Computed values

rVV10 gives α-O a largest spin moment on one atom of 0.645 μB.
HSE06 predicts that RbLi2CrO4 in I-42m (spins alternating (001) planes) has a largest spin moment on one atom of 0.975 μB.
SOGGA predicts that RbErS2 in R-3m has a largest spin moment on one atom of 2.715 μB.
rev-vdW-DF2 gives HfVBr6 in P-31m (spins 120° spiral) a largest spin moment on one atom of 2.418 μB and an energy relative to the parallel start of -49.45 meV per V atom.
MVS predicts that CrNi6As in P4/mmm (on the lattice of CrNi6Sb) has a largest spin moment on one atom of 3.056 μB.
r2SCAN gives Co3ZnMn8O16 in P-4m2 a largest spin moment on one atom of 3.740 μB.
HSE06 gives Ca2CrI6 in P-31m (at 1 GPa) a largest spin moment on one atom of 3.849 μB.
mTASK predicts that Eu2H3I in P-3m1 has a largest spin moment on one atom of 6.751 μB.
HSE06 gives Ca2CuAgCoO2S2 in I-4m2 (remark: doubtful: the run may have ended in a false, metastable or unconverged electronic or spin state) a largest spin moment on one atom of 0.932 μB.
HSE06 gives ZnCoTe2 in P-4m2 a largest spin moment on one atom of 2.478 μB.
r2SCAN gives Sr2HfNiO6 in P4/mmm (-2.25% biaxial strain in the (110) plane, other dimensions held) a largest spin moment on one atom of 0.530 μB, an energy relative to the unstrained cell of 17.01 meV/atom and a mean in-plane stress, positive in tension of -9.923 GPa.
HSE06 gives CsCuCoS2 in I-4m2 (+4.5% uniaxial strain along [001]) a largest spin moment on one atom of 2.476 μB.
r2SCAN gives Eu2Zn7Al in P-4m2 a largest spin moment on one atom of 6.445 μB.
r2SCAN gives Y6IrO12 in R-3 (+4.5% uniaxial strain along [0001], other dimensions held) a largest spin moment on one atom of 1.682 μB, an energy relative to the unstrained cell of 18.46 meV/atom and a uniaxial stress, positive in tension of 9.292 GPa.
HISS gives Th3P4-type Sm3S4 (on the lattice of La3S4) a largest spin moment on one atom of 5.270 μB.
HSE06 gives InCr4NiSe8 in F-43m (+0.75% uniaxial strain along [001]) (remark: doubtful) a largest spin moment on one atom of 3.209 μB.